Crystal & Space group & Case & Method & Calculated widest gap in the density of states around E$_F$ [eV] & Calculated energy gap between occupied and unoccupied states [eV] & Total spin moment m$_s$ of the cell [Bohr magnetons] & Largest local spin magnetic moment μ$_{spin}$ [Bohr magnetons] \\
\hline
InRhF6 & R-3 & Ru substituting for Rh, 1 in 4 & HSE06 & 2.793 & 2.793 & 1 & 0.898 \\